| Compound | Symmetry | Case | Theory | Result |
|---|---|---|---|---|
| ordered In₀.₂₅Al₀.₇₅Se | P6₃mc | - | PET-MAD-S 1.6+D3(BJ) (machine-learned potential) | lowest optical phonon frequency at Γ (imaginary shown as negative) 12.20 cm-1 |
| Ba2Ag2S2Se | C2/m | +1.5% biaxial strain in the (001) plane | PBEsol | lowest optical phonon frequency at Γ (imaginary shown as negative) 50.94 cm-1 |
| La4Ti3O12 | R-3 | +2.25% biaxial strain in the (0001) plane, other dimensions held | PBEsol | lowest optical phonon frequency at Γ (imaginary shown as negative) 56.99 cm-1; direction-averaged optical dielectric constant 6.058; direction-averaged n(0) 2.461; birefringence (ne − no) -0.187 |
| ordered GaP₀.₈Sb₀.₂ | R3m | under 6 GPa pressure | r2SCAN | lowest optical phonon frequency at Γ (imaginary shown as negative) 39.86 cm-1 |